Formula	System	Method	Remark	Result
isolated slab with 8 metal-atom layers built from bulk P42/nmc HfO2 in the (100) orientation	indexed with a = 3.6 Å, b = 3.6 Å, c = 5.2 Å, coverage of 3 HCl per 37 Å² on each surface	one-shot HSE06 on r²SCAN+rVV10 orbitals and geometries	this method missed its lab check; some molecules are loosely bound and turn easily; sensitive to the arrangement of H; the k-mesh can miss a band edge	mean bulk-based ionization potential (IP) of the top and bottom surfaces 9.14 eV
antipolar Pbca Hf0.5Zr0.5O2 (211) slab in vacuum (2 cation layers)	indexed with a = 10.0 Å, b = 5.2 Å, c = 5.1 Å, alternating Hf/Zr layers, no adsorbates	r²SCAN+rVV10	not checked against measurements; it may have no barrier to the lower form; only metastable; the k-mesh can miss a band edge	ionization potential (IP) at the face with the higher vacuum level 6.96 eV; lower of the two faces' vacuum levels minus the valence band edge energy 6.92 eV; electron affinity referenced to the higher of the slab's two vacuum levels 2.88 eV; lower-vacuum-level-side electron affinity 2.84 eV; calculated band gap (counting any surface states) 4.08 eV
a free-standing (001) film of 6 cation layers cut from antipolar orthorhombic (Pbca) ZrO2	indexed on a 10.1 × 5.3 × 5.1 Å cell, with 5 H2O taken up on each face per 53 Å² cell	r²SCAN+rVV10	not checked against measurements; some molecules are loosely bound and turn easily; sensitive to the arrangement of H; the k-mesh can miss a band edge	ionization potential (IP) at the face with the higher vacuum level 6.59 eV; lower of the two faces' vacuum levels minus the valence band edge energy 5.55 eV; electron affinity referenced to the higher of the slab's two vacuum levels 2.21 eV; lower-vacuum-level-side electron affinity 1.17 eV; calculated band gap (counting any surface states) 4.38 eV
free-standing wurtzite (P6_3mc) GaN(11-20) slab with 8 cation layers	clean surface	r²SCAN+rVV10	the same calculation in HSE06 missed its lab check; the k-mesh can miss a band edge	mean bulk-based ionization potential (IP) of the top and bottom surfaces 6.11 eV